{"formula": "oxygen vacancy containing a single hydrogen atom, low-density amorphous InGaZnO4, 5.53 g/cc", "case": "charge state +1, H bonded to Zn (1.66 Å) and Ga (1.67 Å), closest O 2.80 Å away from H", "xc": "DFT-r2SCAN", "remark": "a learned potential made the glass; this method's wavenumbers just missed their lab check", "highest harmonic wavenumber of H [cm-1]": 1677, "Bader charge of H [e]": -0.41}
{"formula": "substitutional hydrogen on an oxygen site, H_O, in amorphous indium gallium zinc oxide (In:Ga:Zn = 3:1:2)", "case": "charge state -1, H bonded to Zn (1.67 Å) and In (1.96 Å), closest O 2.42 Å away from H", "xc": "DFT-r2SCAN", "remark": "a learned potential made the glass; this method's wavenumbers just missed their lab check", "highest harmonic wavenumber of H [cm-1]": 1365, "Bader charge of H [e]": -0.48}
{"formula": "an O vacancy holding one H in amorphous In-Ga-Zn oxide (In:Ga:Zn = 1:3:6)", "case": "charge -1, with H bonded to Zn at 1.67 Å, Zn at 1.70 Å, and 2.58 Å from the nearest O", "xc": "DFT-r2SCAN", "remark": "a learned potential made the glass; this method's wavenumbers just missed their lab check", "highest harmonic wavenumber of H [cm-1]": 1550, "Bader charge of H [e]": -0.46}
{"formula": "H_i defect in amorphous In-Ga oxide, cation ratio In:Ga = 1:5", "case": "q = -1, H–Ga = 1.69 and 1.83 Å, nearest O at 2.31 Å from H", "xc": "DFT-r2SCAN", "remark": "a learned potential made the glass; this method's wavenumbers just missed their lab check", "highest harmonic wavenumber of H [cm-1]": 1580, "Bader charge of H [e]": -0.51}